Calculated properties

| Formula | Space group | Method | Remark | Heat of formation [eV/atom] |
|---|---|---|---|---|
| In3AlP2As2 | R3m | PBEsol | - | -0.3 |
| Mg2Zn3SSe4 | R3m | r2SCAN+D3(BJ) | doubtful: it includes the strain energy of another functional's geometry | -1.1 |
| TiCuAl5 | P4/mmm | SCAN | - | -0.3 |
| MgHg2Zn2S5 | R3m | PET-MAD-S 1.6 (machine-learned potential) | - | -0.8 |
| CaRhAlSi2 | I-4m2 | r²SCAN | - | -0.7 |
| Ba2Pd3 | Immm, no. 71 | PBEsol | - | -0.5 |
| HfTiMoCu | P4mm, no. 99 | HSE06 | - | -0.1 |
| PdPtZn10 | C2/m, no. 12 | r²SCAN | - | -0.3 |
| ordered CdS0.25Te0.75 | R3m, no. 160 | PET-OMAD-S (machine-learned potential) | - | -0.4 |
| BaSrNi2O6 | Fm-3m, no. 225 | RPA@r2SCAN | - | -1.7 |
| Zn5S2Se2Te | Imm2, no. 44 | PET-MAD-S 1.6 (machine-learned potential) | - | -0.8 |
| Rb3LaCl6 | R-3, no. 148 | r²SCAN | - | -2.5 |